RPBE//rev-vdW-DF2 run on dissociation of adsorbed SiH₂Cl₂ into adsorbed SiHCl₂ and adsorbed H on the Si-terminated (011) surface of IrSi (b < a < c setting) precovered with 5.1 F per nm², 1.57 nm² of surface per periodic cell (remark: not checked against measurements; it may split as it lands) finished: reaction energy with each species adsorbed separately = -0.73 eV
HSE06 on r²SCAN geometries run on amorphous 2:1:1 indium-gallium-zinc oxide, Ga atom (bonded to 5 O; to 4 O without the defect; 3.97 Å from the defect) at interstitial H (charge -1; as a hydroxyl; nearest metals In at 2.4 Å, Ga at 2.5 Å, In at 2.8 Å, In at 2.8 Å and In at 3.2 Å) (remark: such values missed their lab check; a learned potential made the glass; it may ionize in a larger cell; metals trap two of the electrons, and in HSE06 such forms are almost never as stable as charge +1; includes a lasting rearrangement of the glass) finished: ⁷¹Ga quadrupole coupling C_Q (eQV_zz/h) = -13.7 MHz
r²SCAN run on non-crystalline Ga-Zn oxide of metal composition Ga:Zn = 2:1, O atom (bonded to 2 Ga and 1 Zn; 3.56 Å from the defect) at interstitial H (charge +1; as a hydroxyl; nearest metals Ga at 2.3 Å, Ga at 2.4 Å, Ga at 2.6 Å, Ga at 3.3 Å and Ga at 3.3 Å) (remark: such values missed their lab check; a learned potential made the glass) finished: ¹⁷O C_Q = 4.12 MHz, asymmetry parameter η of the electric field gradient tensor = 0.08
ωB97X-D3(BJ) run on product complex of the gas-phase ligand exchange Sc(MeCp)3 + Al(CH3)3 → Sc(MeCp)2(CH3) + Al(MeCp)(CH3)2, singlet state finished: Sc–H Mayer BO (additional inter-reactant bond) = 0.12, Hirshfeld fragment charge (first reactant) = 0.05 e
PBEsol on HSE06 geometries run on zinc-blende Si₀.₅Ge₀.₅, (P_Si–P_Ge) defect complex, an ordered alloy, charge +1, spin 1/2, about C3v symmetry, nucleus: Ge with 4 Si at 2.40 Å, 6.19 Å from the atom with the most spin, mean of 3 alike (remark: rough, as it's sensitive to the k-mesh; the isotropic part lacks core polarization) finished: ⁷³Ge isotropic HF parameter a = -9.53 MHz, ⁷³Ge dipolar hyperfine constant T (A∥ = a_iso + 2T) = -0.60 MHz
ωB97M-V/SMD//B3LYP-D4 run on the aqueous oxidation of the In-P bond of InCl2(H2O)-PH2 (a cluster model of InP) by Br2, 3 further explicit waters, etchant at 1 mol/L, an alternative to the lowest path found, multistep oxidation (remark: this method missed its lab check; rough, as a constrained structure stands in for a saddle; the metal has fewer neighbors than in many solids, so may react far more easily than its film; the metal may hold too few waters; ωB97M-V's barriers on metals are below measured ones) finished: activation free energy at 25 °C (largest rise from the reactants or any earlier minimum) = 19.5 kJ/mol
r²SCAN+rVV10 run on (101̄0) surface of AlN with one OH group bonded to each outermost aluminum and one hydrogen atom to each outermost nitrogen, band of the antisymmetric deformation of CH3 bonded to Si (6 modes per cell) at the reacting site after the step O-H* + SiMe3(NMe2) → O-SiMe3* + HNMe2, cell covering 0.9 square nanometres (remark: the product may have lower forms) finished: harmonic band position averaged over modes with intensities as weights = 1460 cm^-1, harmonic frequency with H replaced by D = 1053 cm^-1
r²SCAN molecular dynamics run on initially adsorbate-free p(2×2) asymmetric-dimer Si(100) slab with Cl added at an areal density of 10.2 nm⁻², one impact of a neutral 15 eV Ar atom, normal incidence at 0 K, aimed 0.1 Å off the highest Si, the path missing an Cl 1.0 Å above the top by 1.85 Å and a top-level Si by 0.10 Å, z measured downward from the host's highest atom, negative above it (remark: one trajectory, not a mean) finished: E_k(projectile) at t = 70.7 fs = 1.44 eV, E_k(projectile) at t = 94.7 fs = 1.56 eV, E_k(projectile) at t = 118.7 fs = 1.54 eV
HSE06 run on alpha-Al₂O₃, (Hf_Al–Ca_Al) defect complex, charge -1, spin 1/2, about C3 symmetry, nucleus: Ca with 6 O at 2.09 to 2.29 Å, part of the defect, 2.83 Å from the atom with the most spin (remark: the isotropic part lacks core polarization) finished: A_iso(⁴³Ca) = -4.08 MHz, anisotropic ⁴³Ca hyperfine constant b (A∥ = a + 2b) = -0.70 MHz
DD-PBE0 on HSE06 geometries run on β-Ga₂O₃ (C2/m), (Oᵢ–Sn_Ga) defect complex, charge 0, spin 1/2, on the Ga site with 6 O at a mean 2.00 Å, about C1 symmetry, nucleus: Ga with 6 O at 1.86 to 2.20 Å, 3.37 Å from the atom with the most spin (remark: this charge is never the stable one; the isotropic part lacks core polarization) finished: Fermi contact term for ⁶⁹Ga = -27.2 MHz, Ga-69 dipolar hyperfine constant A_dip (A∥ = A_iso + 2A_dip) = 0.64 MHz
r²SCAN run on Ni-site Mn at the (101) twin boundary in NiSi (MnP structure type), solute on the Ni site 1.7 Å away from the interface plane, boundary area of 1.01 nm² per solute atom (remark: not checked against measurements) finished: energy of the segregated solute minus that of the solute on a substitutional site in bulk NiSi = 0.20 eV
r²SCAN with HSE06 band edges run on HfO2 (P42/nmc), interstitial Co (remark: a lower state may be missing; less sure for a partly filled d or f shell; an unsure finite-size correction; the host's gap may be too narrow) finished: E(+7/+6) - E_VBM = 0.74 eV, E_CBM - E(+7/+6) = 5.63 eV
r²SCAN+rVV10 run on Mo(211) + 12.4 S/nm² (adsorbed on the bare surface), simulation cell with a 0.97 nm² cross-section parallel to the surface (remark: a rebuilt layer, which a real surface needn't reach; r2SCAN+rVV10's magnetism here may be an artefact) finished: mean Bader charge before modification of surface Mo bonded to 1 S of the added atoms = 0.07 e, average Bader charge on surface Mo atoms with 1 added S, after surface modification = 0.18 e, ⟨d(Mo–Mo)⟩ of the intact back bonds before modification for surface Mo bonded to 1 of the added S atoms = 2.714 Å, mean bond distance from surface Mo carrying 1 added S to its back-bonded Mo neighbors, intact bonds, after modification = 2.719 Å
B3LYP-D4/C-PCM with no outer waters run on [In(C₃H₄N₂)₂(OH)(H₂O)₃]²⁺(aq), octahedral, singlet, ligand bound by 2 ring N, protonated at ring N ×2; ligand, in any protonation state: pyrazole finished: shortest bond length from In to the ligand's ring N = 2.209 Å, longest bond length from In to the ligand's ring N = 2.231 Å, length of the In–O(H) bond = 2.067 Å, shortest In–O(water) distance = 2.274 Å, longest In–OH2 bond length = 2.303 Å
harmonic transition-state theory on r²SCAN+rVV10//rev-vdW-DF2 run on reaction SiHCl₃* → SiHCl₂* + Cl* on Ni-terminated δ-Ni₂Si(100) (axes b < a < c) precovered with 5.7 CO per nm², 1.05 nm² of surface per periodic cell (remark: the same calculation in rev-vdW-DF2 missed its lab check on clean surfaces' barriers; the layer rearranges into a higher form than its reference, and a lower one may exist; it may split as it lands; the saddle has no imaginary mode on a rigid slab; the barrier may be too low, as DFT didn't follow the whole path) finished: log10 k_f(200 °C) in s⁻¹ = 7.3, log10 k_f(300 °C) in s⁻¹ = 8.2, log10 k_f(400 °C) in s⁻¹ = 8.8
r²SCAN run on amorphous Ga-Zn oxide (Ga:Zn = 1:1), Zn atom (bonded to 4 O; 3.65 Å from the defect) at interstitial H (charge -1; as a hydroxyl; nearest metals Zn at 2.5 Å, Ga at 2.6 Å, Ga at 2.6 Å, Zn at 2.7 Å and Zn at 2.9 Å) (remark: such values missed their lab check; a learned potential made the glass; metals trap two of the electrons; the sign means little, as η is near 1) finished: ⁶⁷Zn C_Q = -27.3 MHz, asymmetry parameter η of the electric field gradient tensor = 0.98
rev-vdW-DF2 run on reaction of adsorbed NH₃ with adsorbed Br to form adsorbed NH₂ and HBr on the Si-terminated (210) surface of HfSi (lattice constants b < c < a) (remark: this method missed its lab check; a lower path, on which other bonds change too, may exist) finished: E_a relative to separately adsorbed reactants = 2.13 eV
r²SCAN run on single extra Rh atom in B- and P-containing silicate glass (BPSG) with 3 B and 2 P per 14 Si, defect charge +1, ensemble average over cells (remark: the glass is a bond-switching model) finished: Bader net charge q_B of Rh at the top of the migration barrier = 0.78 e, total spin moment at the transition state (TS) of the hop = 2 μ_B, d_NN(Rh) at the migration transition state = 2.32 Å, deformation energy of the glass at the diffusion transition state = 0.55 eV
rev-vdW-DF2 run on clean (111) surface of rhodium, band of the umbrella of CH3 bonded to Al (one mode per cell) at the reacting site before the step Cl* + AlMe2* → AlMe2Cl (earlier: AlMe2Cl monomer dissociates at its bond to Cl), cell covering 1.0 square nanometres (remark: such values missed their lab check in r2SCAN+rVV10) finished: harmonic wavenumber = 1160 cm^-1
transition-state theory on PBEsol with r²SCAN+rVV10's prefactor run on Bi adatom on Ag(100) (remark: the same calculation in r2SCAN+rVV10 missed its lab check on barriers) finished: k_hop per path along the easiest direction (T = 25 °C) = 4.4 s⁻¹, k_hop per path along the easiest direction (T = 100 °C) = 930 s⁻¹, k_hop per path along the easiest direction (T = 250 °C) = 420000 s⁻¹, k_hop per path along the easiest direction (T = 400 °C) = 1.2e+07 s⁻¹
RPBE//r²SCAN+rVV10 run on SiO₂ (amorphous, free surface OH: 1.4 nm⁻²), etch step (*O)3SiF + HF(g) + NH3(g) → (*O)2SiF2 + *OH + NH3(g) (HF breaking the Si-O back bond, with NH3 as the proton's relay), 1.45 nm² slab cell, reaction at the Si with starting bonds of 1.58 Å to F and 1.62, 1.64 and 1.66 Å to O, of which the 1.66 Å one is cleaved (remark: r2SCAN+rVV10 missed its lab check on barriers; a barrierless path may exist; a higher saddle may lie on the way; one patch of a glass that a learned potential made; one site of one small amorphous model; the saddle covers only a later part of the step; the saddle covers only part of the step; the surface is metastable, as it has a lower form) finished: reverse barrier from the adsorbed products = 1.02 eV
ωB97X-D3(BJ) run on ligand-exchange intermediate for RhH₂F₄(g) + AlH₃(g) → RhH₃F₃(g) + AlH₂F(g), multiplicity 4, sole reacting bonds old Rh-F and new Al-F finished: Al–F distance (bond formed in the reaction) = 1.77 Å, Mayer bond order of the new Al–F bond made by the reaction = 0.66
LAK on r²SCAN geometries run on amorphous In-Zn oxide (In:Zn = 1:1), O atom (of a hydroxyl; neighbours In at 2.16 Å (which has 6 O), In at 2.22 Å (5 O); H at 0.978 Å; 0.98 Å from the defect) at interstitial H (charge -1; as a hydroxyl; nearest metals Zn at 2.5 Å, In at 2.6 Å, In at 2.8 Å, Zn at 2.8 Å and In at 3.5 Å) (remark: such values missed their lab check; a learned potential made the glass; it may ionize in a larger cell; metals trap two of the electrons, and in HSE06 such forms are almost never as stable as charge +1; includes a lasting rearrangement of the glass) finished: ¹⁷O C_Q = -5.82 MHz, asymmetry parameter η of the electric field gradient tensor = 0.77
HSE06 on r²SCAN+rVV10 geometries run on Pca2₁ Hf₀.₅Zr₀.₅O₂, lattice-matched to the polar phase's (011) plane under -1% biaxial strain, own minimum-energy orientation, cation disorder from a single Hf₁₆Zr₁₆O₆₄ SQS (remark: not checked against measurements) finished: film energy relative to the polar orthorhombic phase (Pca2_1) film = 0.0 meV per formula unit
PBEsol run on amorphous InGaZnO₄ with a surface OH density of 6.9 nm⁻², band of the O-H stretch of hydrogen-bonded OH bonded to Hf and In (one mode per cell) at the reacting site before the step O-HfCl3* + H2O → O-HfCl2(OH)* + HCl (earlier: HfCl4 binds at O-H and loses Cl as HCl), cell covering 1.2 square nanometres (remark: one small patch, and a learned potential made the glass; other bonds also changed, which the equation doesn't show) finished: mean bond length ⟨r⟩ of the stretching bonds = 1.077 Å
HSE06 run on Si vacancy with 2 added H atoms near the HfO₂/Si(001) interface, d = 3.1 Å into Si, interface 1: upper Si(001)/HfO₂ (remark: one site in one model; includes a wider rearrangement of the stack; the carrier is trapped on other atoms nearby; not checked against measurements) finished: E_b relative to 2 free H atoms (positive if bound), at fixed charge q = +1 = 4.86 eV
PBEsol at r²SCAN's lattice run on zinc-blende InP (F-43m), Mg on In's site next to P on In's site, charge -1, C1 symmetry, local vibrational mode: the 3rd highest of 14 found about its light atoms (remark: further local modes may be missing) finished: harmonic mode frequency ω (64-site supercell, Brillouin zone sampled at one point) = 363 cm^-1
ωB97M-V//r²SCAN+rVV10 run on bare monoclinic ZrO2(001), etch step Br2(g) → Br (on 1 O) + Br (on 2 Zr), with the surface's O-Zr and Zr-O formed, and O-Zr and Zr-O parted (Br2 breaking its Br-Br bond), 1.07 nm² cell (remark: not checked against measurements; a higher saddle may lie on the way; the saddle covers only a later part of the step; the saddle covers only part of the step; the saddle may be that of another motion; the surface is metastable, as it has a lower form) finished: E_b,rev = 0.25 eV
r²SCAN+rVV10//rev-vdW-DF2 run on the reaction CoCl2* → CoCl* + Cl* on Si-terminated CoSi2(111) precovered with 9.0 Cl per nm², 1.12 nm² cell (remark: the same calculation in rev-vdW-DF2 missed its lab check on clean surfaces' barriers; the saddle has no imaginary mode on a rigid slab; the surface itself rearranges; the layer rearranges into a higher form than its reference, and a lower one may exist; may include a further rebuilding of the surface; the saddle is mainly another motion than the bond's breaking) finished: change in transition-state energy from the clean surface, with both energies relative to the gas = 2.97 eV
r²SCAN+rVV10 run on short-circuited TiN(111)/Al₀.₆₇Sc₀.₃₃N(0001)/TiN(111) capacitor with a wurtzite film and Ti-terminated electrodes, 8 cation planes thick, ordered alloy with zigzag chains of the rarer cation, rock-salt TiN strained to fit the film, abrupt single-domain model, polarized from bottom to top, with one added N atom in the layer of cation plane 3 from the bottom, one per 55 Å², neutral cell, planes counted from the interface that the polarization points away from (remark: not checked against measurements; the electrode is strained by up to 5.6%) finished: out-of-plane polar cation–anion displacement δ_z in cation plane 1 = 0.70 Å, out-of-plane polar cation–anion displacement δ_z in cation plane 2 = 0.61 Å, out-of-plane polar cation–anion displacement δ_z in cation plane 3 = 0.54 Å, out-of-plane polar cation–anion displacement δ_z in cation plane 4 = 0.50 Å, out-of-plane polar cation–anion displacement δ_z in cation plane 5 = 0.51 Å, out-of-plane polar cation–anion displacement δ_z in cation plane 6 = 0.52 Å
PBE0-D3(BJ)/SMD//B3LYP-D4 run on aqueous hydrolysis of the Si-O bond of SiF₃-OPO(OH)₂ (a cluster model of phosphosilicate glass) assisted by H₃PO₄, associative pathway, 3 additional explicit waters, etchant concentration 1 mol/L (remark: this method missed its lab check) finished: Gibbs free energy barrier at 25 °C (largest rise from the reactants or any preceding minimum, including off-path minima) = 30.8 kJ/mol, log₁₀(k_TST/s⁻¹) per bond (25 °C, [etchant] = 1 M) = 7.4
r²SCAN on r²SCAN+rVV10 geometries run on bare TiSi₂ (001) substrate (C54 phase), N atom (bonded to 2 C and W, and to Ti of the surface) of intact adsorbed W(NtBu)2(NMe2)2, surface coverage 0.64 nm⁻² (remark: the thin slab distorts; the surface is metastable, as it has a lower form; partly dissociated, with a bond stretched by over 18%; a bond of the surface opens) finished: ground-state partial charge on N from Bader analysis = -1.25 e, atoms-in-molecules (AIM) charge on N with the core vacancy present and its charge counted = -1.20 e, gain in QTAIM electron population of the adsorbate due to the core hole (exaggerates the charge transfer) = 0.64